Simulation summary

| compound | symmetry | system | functional | remark | effective mass of electrons [m0] | expt. |
|---|---|---|---|---|---|---|
| calcite calcium carbonate | - | +1.6% (0001) biaxial strain, out-of-plane dimension fixed | r²SCAN | - | 1.71 | - |
| 4H-silicon carbide | - | - | PBEsol | - | 0.35 | electron mass = 0.4 m_e (4H, per valley with 3 valleys, used for Richardson constant on (0001)) |
| tetragonal Rb3NbSe4 | I-42m | - | revTPSS | - | 1.31 | - |
| orthorhombic ZrP2S6 | Fdd2 | +2.4% (100) biaxial strain, out-of-plane dimension fixed | PBEsol | - | 1.59 | - |
| rhombohedral YIn3O6 | R3 | - | PBEsol | - | 0.25 | - |
| rhombohedral InAl6Sb7 | R3m | fixed InGa6Sb7 cell | PBE | - | 0.06 | - |
| trigonal GaAl2P3 | P3m1 | (0001) biaxial strain, ε = -0.8% | LDA | - | 0.33 | - |
| trigonal ScInTe3 | P3m1 | - | r2SCAN+SOC | - | 0.50 | - |
| tetragonal HgZnSiSe2S2 | P-4 | +3% (110) biaxial strain, out-of-plane dimension fixed | optB86b-vdW | - | 0.19 | - |
| rhombohedral MgZn5O6 | R3 | +2% (0001) biaxial strain, out-of-plane dimension fixed | PBE | - | 0.19 | - |
| tetragonal Na2La2Si3O10 | I4/mmm | - | r²SCAN | - | 1.24 | - |
| α-cuprous aluminum tetrachloride | - | +1.5% shear, axes [001] and [110] | PBEsol | - | 0.40 | - |
| monoclinic LiScAs2O7 | C2 | - | r²SCAN | - | 0.59 | - |
| orthorhombic AlB3N4 | Imm2 | P = 4.5 GPa | PBE+D4 | doubtful | 0.78 | - |
| monoclinic AgHgBiS3 | Cc | - | AM05 | - | 0.53 | - |
| tetragonal Ba2ScTaO6 | P4/mmm | - | PW91 | - | 0.43 | - |
| monoclinic tungsten trioxide | P21/c | +1.6% (001) biaxial strain, out-of-plane dimension fixed | PBEsol | doubtful | 0.36 | unstrained WO3 (P21/c): electron mass = 0.9 m_e (298 K, approximate value) |
| rhombohedral GaAsP2S6 | R3 | - | vdW-DF-cx | - | 1.16 | - |
| orthorhombic Pb2OBr2 | Cmmm | - | PBE | - | 0.19 | - |
| tetragonal aluminum tantalate | P-4m2 | - | AM05 | doubtful | 0.80 | - |
| trigonal Y2Al3BN6 | P3m1 | - | WC | - | 0.24 | - |
| tetragonal K2TaSbO6 | P4/mmm | +3% strain along [110], no Poisson relaxation | rSCAN | - | 0.24 | - |
| trigonal Ga8Te2Se3S3 | P3m1 | - | r2SCAN+rVV10 | doubtful | 0.18 | - |
| Ge5Si3 | R3m | +2.25% uniaxial strain along [0001], other dimensions held | PBEsol | - | 0.16 | - |